Simulation summary

Formula  Symmetry  Case  Method  Remark  Result  experiment
triclinic Pt7Ni4  P-1  +2% equibiaxial strain in (010)  MEAM (force field)  -  strain energy per atom 9.348 meV per atom; average in-plane normal stress (+ tensile, − compressive) 5.338 GPa  -
cubic Cu3In  Fm-3m  -  AM05  -  average DOS within approximately ±0.2 eV of the Fermi level 0.263 states/eV per atom; Fermi velocity averaged over the Fermi surface 12.51 10⁵ m/s  -
bridgmanite (magnesium metasilicate)  Pnma  -  RS-DDH  -  calculated band gap 9.23 eV  MgSiO3 (enstatite, Pbca): band gap 8.8 eV (300 K, normal-incidence specular reflectance)
orthorhombic CdSn3Zn2O6  Cmm2  -  r2SCAN+rVV10  -  cell length a 5.447 Å; cell parameter along the b axis 16.46 Å; calculated density 5.731 g/cm^3; average nearest-neighbor distance 2.068 Å  -
trigonal CsInBiH  P3m1  -1% equibiaxial strain in (0001)  r2SCAN  -  average volume per atom 33.4 Å³ per atom  -
CaAuAs  P-6m2  +2.4% uniaxial strain along [1-100], other dimensions held  MS-PBEl  -  calculated band gap 0.00 eV  -
rhombohedral Rb2KAg3Sb2  R-3m  -  HSE06  doubtful  electron effective mass 0.35 m0  -
t-zirconia  -  +0.75% shear deformation between [100] and [001]  PBEsol  -  strain energy per atom 0.061 meV per atom; shearing stress (τ) 0.248 GPa  -